Computed values

DFT-r2SCAN predicts that the (0001) surface of TaSi2N4 (R3m) has a surface energy of 0.04 J/m2.
HSE06+D3 gives MgAs2Te4 (R-3m) a theoretical least direct gap of 0.88 eV, a density of 6.29 g/cm³ and an energy above competing phases of 56 meV/atom.
r²SCAN+rVV10 predicts that InGaAs2 (Pna21) has a volume of 25.1 Å³/atom.
harmonic phonons in HSE06 (as a correction to r²SCAN's) predicts that SrCuBS4 (I4/mcm) (element: Cu) has a lowest optical phonon at Γ (negative if imaginary) by HSE06 of 68 cm⁻¹, a highest phonon at Γ without the LO shift by HSE06 of 740 cm⁻¹, a lowest phonon among the waves that double the cell (negative if imaginary) by HSE06 of 42 cm⁻¹, a most imaginary phonon (negative, or 0 if there is none) by HSE06 of 0 cm⁻¹, a top of the phonon spectrum by HSE06 of 762 cm⁻¹ and a mean phonon frequency by HSE06 of 282 cm⁻¹.
r²SCAN+rVV10 gives LiMo2O6 (R3) an energy of formation of -2.17 eV/atom.
Boltzmann equation in r²SCAN predicts that post-perovskite CaPtO3 (temperature: 300) has a mean lattice thermal conductivity in r2SCAN at 300 K of 26.9 W/(m K), a lattice thermal conductivity in its worst direction at 300 K by the Boltzmann equation in r2SCAN of 12.21 W/(m K), a ratio of the best direction's lattice thermal conductivity to the worst's at 300 K by the Boltzmann equation in r2SCAN of 3.81, a mean width of the phonons, as a share of their frequency, at 300 K by the Boltzmann equation in r2SCAN of 0.72 % and a share of the lattice thermal conductivity that is tunnelling between modes at 300 K by the Boltzmann equation in r2SCAN of 0.72 %.
AMSET without the carriers' screening of phonons (r²SCAN's bands fitted to HSE06's, with spin-orbit coupling) gives Cu3Hg2Ga3Si4Te16 (P-4) (temperature: 600, bands: hse06, carriers: electrons, doping: 19) a mobility of electrons at 600 K by AMSET of 83 cm²/(V s), a mobility of electrons at 600 K by AMSET along the second-best axis of 92 cm²/(V s), a share of polar phonons in the pure crystal's scattering of electrons at 600 K of 93 %, a rate at which polar phonons scatter electrons in the pure crystal at 600 K of 58.8 per ps, a mobility with 10¹⁹ electrons per cm³ at 600 K by AMSET of 61 cm²/(V s) and a conductivity with 10¹⁹ electrons per cm³ at 600 K by AMSET of 97 S/cm.
r²SCAN+DMFT at 600 K with a fixed double counting gives Mn4FeAl5Si5 (I4mm) (double counting: fixed, bands: r2scan, kelvin: 600) a resistivity's change with a tenth of the assumed scattering rate of 32 % and a paramagnet's electronic thermal conductivity at 600 K by DMFT of 1.1 W/(m K).
DFT-PBEsol gives CaGa3AlThN6 (1-10) (P1) a surface energy of 1.46 J/m2.
DFT-r2SCAN predicts that RbK3Hg4Sb4Te10Se2 (Pm) has a bulk modulus of 13 GPa.
r²SCAN+rVV10 gives sulvanite Cu3VS4 (P-43m) (temperature: 300, grain: 50) a lattice thermal conductivity in its best direction at 300 K by the Boltzmann equation in r2SCAN of 10.85 W/(m K), a mean lattice thermal conductivity with one isotope of each element at 300 K by the Boltzmann equation in r2SCAN of 10.97 W/(m K), a share of the heat-carrying phonons' scattering that is by four-phonon collisions at 300 K by the Boltzmann equation in r2SCAN of 13.6 %, a free path beyond which half of the heat is carried at 300 K by the Boltzmann equation in r2SCAN of 171.9 nm, a lattice thermal conductivity along a at 300 K by the Boltzmann equation in r2SCAN of 10.85 W/(m K) and a lattice thermal conductivity along b at 300 K by the Boltzmann equation in r2SCAN of 10.85 W/(m K).
DFT-r2SCAN gives CsAuZn (0001) (R-3m) a surface energy of 0.22 J/m2.